With HISS, we obtain for interstitial C near the interface of SiO2 on the polar faces of 4H-SiC (4.5 Å into the amorphous SiO2 from interface 2, the C face, (000-1), of 4H-SiC against SiO2, bonded to 1 O + 1 Si at charge +2, bonded to 1 O + 2 Si at charge -2) (remark: one site in one model; includes a wider rearrangement of the stack; not converged with the cell's size; the same calculation in HSE06 missed its lab check) an effective correlation energy U for defect charge q = +1 of 0.64 eV. With HISS, we obtain for an O vacancy near the interface of amorphous SiO2 on β-Ga2O3(-201) (3.7 Å into the β-Ga2O3 from interface 1, at a site bonded to 3 Ga) (remark: one site in one model; a nearby site is lower; a lower state of another sort isn't counted; not converged with the cell's size; the same calculation in HSE06 missed its lab check) an effective correlation energy U for defect charge q = +1 of -0.57 eV. Calculations on interstitial O near the monoclinic HfO2(001)/amorphous SiO2 interface (5.4 Å into the amorphous SiO2 from interface 2, bonded to 2 Si at charge 0, bonded to 2 Si at charge -2) with HSE06 (remark: one site in one model; the defect moves or rebonds away from this site; not converged with the cell's size; this method missed its lab check) yield an effective correlation energy U for defect charge q = -1 of -0.94 eV. Calculations on interstitial H near the SiO2/GaN(1-100) interface (3.3 Å into the amorphous SiO2 from interface 1, bonded to 1 O at charge +1, bonded to 1 Si at charge -1) with HISS (remark: one site in one model; its depth differs with its charge; the same calculation in HSE06 missed its lab check) yield an effective correlation energy U for defect charge q = 0 of -3.07 eV. With TASK, we obtain for P on Si's site near the interface of SiO2 on Si(001) (model 3) (1.5 Å into the amorphous SiO2 from interface 2, at a site bonded to 4 O) (remark: one site in one model; includes a wider rearrangement of the stack; not converged with the cell's size; the same calculation in HSE06 missed its lab check) an effective correlation energy U for defect charge q = 0 of -0.11 eV. Calculations on an In vacancy near the interface of pseudomorphic In0.5Ga0.5As on InP(001) (5.1 Å into the In0.5Ga0.5As from interface 1, at a site bonded to 4 As) with HISS (remark: one site in one model; the defect moves or rebonds away from this site; not converged with the cell's size; the same calculation in HSE06 missed its lab check) yield an effective correlation energy U for defect charge q = +2 of -0.44 eV, an effective correlation energy U for defect charge q = +1 of 1.05 eV and an effective correlation energy U for defect charge q = 0 of -0.82 eV. With DD-PBE0, we obtain for substitutional N on the O site in amorphous Ga-Zn-O (Ga:Zn = 2:1) (at an O site originally bonded to Ga at 1.94 Å, Zn at 1.97 Å, Zn at 1.98 Å, Ga at 2.13 Å) (remark: a learned potential made the glass; not checked against measurements, and a related check on crystals missed; a single hole may be bound too weakly; one site in one model; includes a lasting rearrangement of the glass) an effective Hubbard correlation energy U of the defect of -0.77 eV. With HISS, we obtain for a Ga vacancy near the interface of pseudomorphic Al0.5Ga0.5N on GaN(0001) (6.2 Å into the GaN from interface 1, the Ga face, (0001), of GaN against Al0.5Ga0.5N, at a site bonded to 4 N) (remark: one site in one model; the defect moves or rebonds away from this site; the same calculation in HSE06 missed its lab check) an effective correlation energy U for defect charge q = +3 of 0.85 eV.